Simulation summary

Within RPBE//r2SCAN+rVV10, the reaction MoCl5 → MoCl4* + Cl* on Cu(110) (clean surface) (1.08 nm² periodic slab model) (remark: r2SCAN+rVV10 missed its lab check on barriers; the saddle may be that of another motion) is found to have a surface reaction barrier starting from the adsorbed state of 0.29 eV and a ΔE_TS (vs. separated reactants) of -1.89 eV.
Within optB88-vdW//r2SCAN+rVV10, the reaction C4H12NSi* + H2 → C4H13NSi + H* at a full inhibitor layer of bis(dimethylamino)dimethylsilane (bound by SiMe2(NMe2)2 + H* → SiC4H12N* + C2H7N; 2.8 per nm²) on native cobalt oxide, modelled as wurtzite CoO(0001) with 5.7 bridging OH/nm² (1.40 nm² periodic slab model) (remark: r2SCAN+rVV10 missed its lab check on layers' densities and losses; a higher saddle may lie on the way; this method nearly closes the oxide's gap) is found to have a surface reaction barrier starting from the adsorbed state of 2.32 eV and a ΔE_TS (vs. separated reactants) of 2.23 eV.
The reaction Mo(CO)6 → MoC6O6(NH2)* (in which the surface's Si-N bond parts, with what it took from the surface in brackets) on (2×1)-reconstructed Si(100) with each dimer capped by one NH2 and one H (NH2 groups all on the same side of the row) (1.18 nm² periodic slab model) was studied in r2SCAN+rVV10 (remark: this method missed its lab check on barriers), where its surface reaction barrier starting from the adsorbed state equals 1.19 eV and its ΔE_TS (vs. separated reactants) equals 0.69 eV.
The reaction N-H* + Cu(hfac)2 → N-Cu(hfac)* + Hhfac (Cu(hfac)2 = bis(hexafluoroacetylacetonato)copper) on amorphous Si3N4 surface with 4.3 NH2 nm⁻² and 4.3 NH nm⁻² (2.33 nm² periodic slab model) was studied in rev-vdW-DF2//r2SCAN+rVV10 (remark: r2SCAN+rVV10 missed its lab check on barriers; a lower, reacted state exists; an unconfirmed saddle; its edge-sharing tetrahedra may be unusually reactive; one patch of a glass that a learned potential made; the saddle may be that of another motion; the slab has a lower form), where its surface reaction barrier starting from the adsorbed state equals 1.05 eV.